{"compound": "LiMgSn2Ta3WO16", "space_group": "P1", "method": "r2SCAN meta-GGA", "ρ [g/cm³]": 7.58, "ΔE vs. competing phases [meV/atom]": 55, "energy of cohesion [eV per atom]": 6.22}
{"compound": "SrTiV2O8", "space_group": "C2/m", "method": "r2SCAN meta-GGA", "ρ [g/cm³]": 3.52, "ΔE vs. competing phases [meV/atom]": 5, "energy of cohesion [eV per atom]": 6.15}
{"compound": "CdSi2As3I", "space_group": "Ama2", "method": "r2SCAN+rVV10", "ρ [g/cm³]": 5.07, "ΔE vs. competing phases [meV/atom]": 196, "energy of cohesion [eV per atom]": 3.15, "total DOS at the Fermi energy [per eV per atom]": 0.20}
{"compound": "magnesium indium telluride", "space_group": "P-42m", "method": "GGA-PBEsol", "ρ [g/cm³]": 5.25, "ΔE vs. competing phases [meV/atom]": -2, "experiment": "MgIn2Te4 (β-Cu2HgI4 type, I-42m): density = 5.39 g/cm³"}